{"compound": "In3GaSe4", "space_group": "P3m1, No. 156", "method": "LDA", "min. optical phonon freq. at Γ (imag. as negative) [1/cm]": 14.91}
{"compound": "CsGeCl3", "space_group": "Pm-3m, No. 221", "system": "lattice fixed to that of CsGeBr3", "method": "r²SCAN", "min. optical phonon freq. at Γ (imag. as negative) [1/cm]": -206.1}
{"compound": "WS3", "space_group": "P4/nmm, No. 129", "method": "GGA-PBE", "min. optical phonon freq. at Γ (imag. as negative) [1/cm]": -85.53}
{"compound": "t-HfO2", "system": "at p = 10 GPa", "method": "GGA-PBE", "remark": "doubtful", "min. optical phonon freq. at Γ (imag. as negative) [1/cm]": 109.7}
{"compound": "AgCu6In5", "space_group": "P3m1, No. 156", "method": "MACE-MPA-0 (machine-learned potential)", "min. optical phonon freq. at Γ (imag. as negative) [1/cm]": 12.39}
{"compound": "NaCaAsO4", "space_group": "Pnma, No. 62", "method": "GGA-PBE", "min. optical phonon freq. at Γ (imag. as negative) [1/cm]": 74.28}
{"compound": "Al3As2Sb", "space_group": "P3m1, No. 156", "system": "lattice fixed to that of Ga3As2Sb", "method": "GGA-PBE", "min. optical phonon freq. at Γ (imag. as negative) [1/cm]": 53.63}
{"compound": "LuScInN3", "space_group": "Imm2, No. 44", "method": "PET-OMAD-S (machine-learned potential)", "min. optical phonon freq. at Γ (imag. as negative) [1/cm]": 119.4}